Computed values

crystal  space group  method  softest optical mode frequency at q = 0 (negative if unstable) [cm⁻¹]
Co4Ga3Pb  R-3m  MACE-MPA-0 (machine-learned potential)  84.65